Computed values

Crystal; Case; Method; Remark; Result
bare NiAl(110) surface; "reaction MoO2Cl2 → MoOCl2* + O* at a full inhibitor layer of aniline (bound by aniline → C6H6N* + ½ H2; 4.3 per nm²), 0.92 nm² surface unit cell"; r²SCAN+rVV10; "not checked against measurements; from a constrained structure, not a true saddle; the inhibitors move aside, over an unknown barrier; the top may be a constrained point on the way into the layer"; "apparent activation energy relative to the separated reactants 0.68 eV; ΔE_TS = E_TS(with inhibitor) − E_TS(without inhibitor), best site on each surface 2.76 eV"
bare TiN(100) surface; "reaction Mn(iPr-amd)2 → Mn(iPr-amd)* + iPr-amd* (Mn(iPr-amd)2 = bis(N,N'-diisopropylacetamidinato)manganese) at a full inhibitor layer of aniline (bound by aniline → C6H6N* + ½ H2; 4.5 per nm²), 1.78 nm² surface unit cell"; rev-vdW-DF2//r²SCAN+rVV10; "not checked against measurements; a structure isn't fully relaxed; a surface atom is drawn up, over an unknown barrier; from a constrained structure, not a true saddle"; "apparent activation energy relative to the separated reactants 7.02 eV; activation energy from the adsorbed state 7.65 eV; ΔE_TS = E_TS(with inhibitor) − E_TS(without inhibitor), best site on each surface 8.21 eV"
a-Si3N4 slab terminated by NH2 (4.3 nm⁻²) and NH (4.3 nm⁻²); "reaction N-H* + HfCp(NMe2)3 → N-Hf(C5H5)(NMe2)2* + HNMe2 (HfCp(NMe2)3 = (cyclopentadienyl)tris(dimethylamido)hafnium) at a full inhibitor layer of octylphosphonic acid (bound by OctPO3H2 + NH2* → PC8H18O3* + NH3; 4.3 per nm²), less one molecule per cell,, 1.16 nm² surface unit cell"; rev-vdW-DF2//r²SCAN+rVV10; "not checked against measurements; from a constrained structure, not a true saddle; its edge-sharing tetrahedra may be unusually reactive; one patch of a glass that a learned potential made; the reference layer relaxed to a lower form; the slab has a lower form"; "apparent activation energy relative to the separated reactants 6.10 eV; activation energy from the adsorbed state 6.73 eV; ΔE_TS = E_TS(with inhibitor) − E_TS(without inhibitor), best site on each surface 6.41 eV"
bare W(110); "reaction Zr(NMe2)4 → C8H23N4Zr* + H* (by C-H scission; Zr(NMe2)4 = tetrakis(dimethylamido)zirconium) at a full inhibitor layer of butanethiol (bound by BuSH → C4H9S* + ½ H2; 6.1 per nm²), less one molecule per cell,, 1.48 nm² cell"; optB88-vdW//r²SCAN+rVV10; "not checked against measurements; from a constrained structure, not a true saddle; the reference layer relaxed to a lower form"; "apparent activation energy relative to the separated reactants 3.45 eV; activation energy from the adsorbed state 4.35 eV; ΔE_TS = E_TS(with inhibitor) − E_TS(without inhibitor), best site on each surface 6.54 eV"
bare Cu(111) slab; "reaction Si2Cl6 → Si2Cl5* + Cl* at a full inhibitor layer of aniline (bound by aniline → C6H6N* + ½ H2; 5.4 per nm²), 1.48 nm² surface unit cell"; rev-vdW-DF2//r²SCAN+rVV10; "not checked against measurements; a surface atom is drawn up, over an unknown barrier; from a constrained structure, not a true saddle; its electronic state is in doubt"; "apparent activation energy relative to the separated reactants 3.60 eV; activation energy from the adsorbed state 3.93 eV; ΔE_TS = E_TS(with inhibitor) − E_TS(without inhibitor), best site on each surface 3.34 eV"
amorphous HfO2 with 6.7 OH per 100 Å² of surface; "reaction HfCl4 → HfCl3* + Cl* at a full inhibitor layer of benzotriazole (bound by benzotriazole + OH* → C6H4N3* + H2O; 4.2 per nm²), less one molecule per cell,, 1.19 nm² surface unit cell"; r²SCAN+rVV10; "not checked against measurements; from a constrained structure, not a true saddle; one patch of a glass that a learned potential made; the top may be a constrained point on the way into the layer"; "apparent activation energy relative to the separated reactants -0.32 eV; ΔE_TS = E_TS(with inhibitor) − E_TS(without inhibitor), best site on each surface 1.95 eV"
bare Rh(111) slab; "reaction Ru(tmm)(CO)3 → C7H5O3Ru* + H* (by C-H scission; Ru(tmm)(CO)3 = tricarbonyl(trimethylenemethane)ruthenium), 0.99 nm² surface unit cell"; RPBE//r²SCAN+rVV10; "r2SCAN+rVV10 missed its lab check on barriers; its electronic state is in doubt; other bonds change too; r2SCAN+rVV10's magnetism here may be an artefact"; "apparent activation energy relative to the separated reactants -0.26 eV; largest local barrier along the path, from an on-path minimum 0.30 eV"
hydroxylated monoclinic ZrO2(-111), with 4.5 bridging OH per nm², carrying the product of O-H* + Ru(EtCp)(dmpd) → O-Ru(EtCp)* + Hdmpd; reaction Ru(EtCp)* + H2 → RuH(EtCp)* + H* (with that H on an atom that held the fragment), 1.33 nm² surface unit cell; HSE06-D3(BJ)//r²SCAN+rVV10; "not checked against measurements; a barrierless path may exist; the reference surface relaxed to a lower form; the surface rearranged as it relaxed"; "apparent activation energy relative to the separated reactants 0.28 eV; largest local barrier along the path, from an on-path minimum 0.55 eV"
amorphous SiO2 with 4.1 OH per nm²; "reaction O-H* + Mo(MeCp)(CO)2(NO) → O-Mo(CO)2(NO)* + MeCpH (Mo(MeCp)(CO)2(NO) = dicarbonyl(methylcyclopentadienyl)(nitrosyl)molybdenum) at a full inhibitor layer of acetic acid (bound by AcOH + OH* → C2H3O2* + H2O; 3.4 per nm²), 1.45 nm² cell"; ωB97M-V//r²SCAN+rVV10; "not checked against measurements; one patch of a glass that a learned potential made; the slab has a lower form"; "apparent activation energy relative to the separated reactants 2.02 eV; activation energy from the adsorbed state 2.82 eV; ΔE_TS = E_TS(with inhibitor) − E_TS(without inhibitor), best site on each surface 1.29 eV; ΔE_r for forming the adsorbed products from the non-interacting reactants 0.31 eV; ΔE_r for non-interacting reactants going to non-interacting products 0.96 eV"
bare TaN(100) (cubic, distorted); "reaction Ru(EtCp)(dmpd) → C14H19Ru* + H* (by C-H scission, on the surface's metal atoms; Ru(EtCp)(dmpd) = (2,4-dimethylpentadienyl)(ethylcyclopentadienyl)ruthenium), 1.54 nm² surface unit cell"; optB88-vdW//r²SCAN+rVV10; "r2SCAN+rVV10 missed its lab check on barriers; a higher saddle may lie on the way; a structure isn't fully relaxed; its electronic state is in doubt; other bonds change too; the ideal slab's distortion is peculiar to this cell"; apparent activation energy relative to the separated reactants -1.55 eV
(0001)-oriented Ru with a (2×2) superstructure of hcp-bound O (one O per four surface Ru atoms); "reaction Hf(NMe2)4 → C8H23HfN4* + H* (by C-H scission, on the surface's metal atoms; Hf(NMe2)4 = tetrakis(dimethylamido)hafnium) at a full inhibitor layer of (dimethylamino)trimethylsilane (bound by SiMe3(NMe2) → SiC3H9* + C2H6N*; 1.1 per nm²), 1.76 nm² surface unit cell"; r²SCAN+rVV10; "not checked against measurements; the inhibitors move aside, over an unknown barrier"; "apparent activation energy relative to the separated reactants -0.02 eV; activation energy from the adsorbed state 1.01 eV; ΔE_TS = E_TS(with inhibitor) − E_TS(without inhibitor), best site on each surface 2.52 eV; ΔE_r for forming the adsorbed products from the non-interacting reactants -1.49 eV"
H-terminated Ge(100)-(2×1), one H per surface dimer atom; reaction Ge-H* + MoOCl4 → Ge-MoOCl3* + HCl, 1.28 nm² surface unit cell; rev-vdW-DF2//r²SCAN+rVV10; "r2SCAN+rVV10 missed its lab check on barriers; the path was followed in a higher electronic state"; apparent activation energy relative to the separated reactants 0.05 eV